crystal	case	theory	remark	TS Co···C distance (bond cleavage) [angstrom]	absolute value of the transition-state imaginary frequency, frozen slab [cm⁻¹]	q_Bader(ads) at the TS [e]	ΔE_ZPE‡ for the forward reaction [eV]
Co(CH2CHCH2)(CO)3* → Co(CO)3* + CH2CHCH2* on Cl-precovered, Si-terminated CoSi2(111) (8.1 Cl/nm²)	periodic surface cell of 1.49 square nanometres	rev-vdW-DF2	the surface itself rearranges; a lower path may have been missed	2.85	435	-0.29	-0.07